Simulation summary

Formula & Symmetry & Theory & CBM effective mass [m₀] \\
\hline
Pr$_2$SbO$_5$F & P2$_1$/c, #14 & DFT (r2SCAN) & 0.76 \\
C$_4$H$_{18}$N$_2$O$_9$P$_2$Zn & P$\bar{1}$, #2 & r2SCAN+rVV10 & 1.00 \\
Nb$_7$LaO$_{12}$ & P2$_1$/c, #14 & DFT (r2SCAN) & 3.00 \\
(PCl4)(Cl3) & P-421m & r2SCAN+rVV10 & 2.60 \\
BiInS3 & Pnma & r2SCAN+rVV10 & 0.41 \\
CdMg$_2$Cs$_3$F$_9$ & P$\bar{3}$m1, #164 & DFT (r2SCAN) & 0.68 \\
Rb$_2$H$_7$P$_3$O$_9$ & P$\bar{1}$, #2 & DFT (r2SCAN) & 2.20 \\
Sr$_2$MgWO$_6$ (strontium magnesium tungstate) & I4/m, #87 & DFT (r2SCAN) & 1.30 \\
Ti$_8$BaO$_{16}$ & P$\bar{1}$, #2 & r2SCAN+U & 9.00 \\
HfTe$_5$ (hafnium pentatelluride) & Cm, #8 & r2SCAN+rVV10 & 0.17 \\
CoGdTeO$_6$ & P$\bar{3}$1c, #163 & r2SCAN+U & 5.40 \\
AgYBaTe$_3$ & Cmcm, #63 & r2SCAN+rVV10 & 0.59 \\